Simulation summary

Formula, System, Theory, Remark, Change in the ferromagnetic slab's spin magnetic moment on monolayer formation [μB per molecule]
bare Ni(111) surface, "ordered monolayer of the alcohol C4H10O (R-OH → RO* + ½ H2, R = butyl), 5.5 molecules per nm², 2 per cell", r²SCAN+rVV10 on rev-vdW-DF2 geometries, not checked against measurements; uncertain by about 0.2 μB, -0.1